cubic diamond (carbon), (1 0 0) face, terminated by C over C, from the bulk band edges by DFT-r2SCAN → ionization energy 6.0 eV; vs lab value: ionisation energy 5.33 eV (diamond, single crystal, (100) face, 2x1 reconstruction)
orthorhombic ordered Mg₀.₈₇₅Cd₀.₀₆₂₅Zn₀.₀₆₂₅O [Pmmm, no. 47], (1 0 0) face, terminated by Mg₆CdZnO₈ over Mg₈O₈, from the bulk band edges by DFT-r2SCAN → ionization energy 3.9 eV
orthorhombic zinc tantalate, (0 0 1) face, terminated by 2 O over O, from the bulk band edges by DFT-r2SCAN → ionization energy 7.9 eV
ivsite (Na₃(HSO₄)(SO₄)), (0 1 0) face, terminated by half a plane of Na over O, from the bulk band edges by DFT-r2SCAN → ionization energy 6.3 eV
hexagonal Bi₂Si₃O₉ [P6₃/m, no. 176], (0001) face, terminated by Bi over 3 O, from the bulk band edges by DFT-r2SCAN → ionization energy 4.8 eV
C9H10AgNO2 [P21], (012) surface, ending in H (out of CNH3) over CH2 (out of Ag2C3H2), half a plane of C, 2 C, CH3 (out of CH4), CH, 2 H (out of CH2), O, 2 H, CNH2 (out of CNH3) and CH, from the bulk band edges by r2SCAN+rVV10 → ionization energy 5.4 eV
orthorhombic SrSn₄Te₅ [Immm, no. 71], (1 0 3) face, terminated by SnTe over SnTe and SrTe, from the bulk band edges by DFT-HSE06 → ionization energy 4.1 eV
cubic Ba₂PtHfO₆ [Fm3̄m, no. 225], (1 0 0) face, terminated by Ba₂O₂ over PtHfO₄, from the bulk band edges by DFT-r2SCAN → ionization energy 2.9 eV
La3MgAlS7 [P63], (11-20) surface, ending in La over LaS2, from the bulk band edges by DFT-HSE06 → ionization energy 4.8 eV
Ba4HfO6 [R-3c], (01-12) surface, ending in half a plane of Ba over O, from the bulk band edges by DFT-r2SCAN → ionization energy 2.5 eV
MnAlSi [I4mm], (101) surface, ending in half a plane of Si over Mn, from the bulk band edges by DFT-HSE06 → ionization energy 5.0 eV
orthorhombic PbVO₃Cl [Pnma, no. 62], (1 0 0) face, terminated by Pb over O, from the bulk band edges by r2SCAN+rVV10 → ionization energy 6.5 eV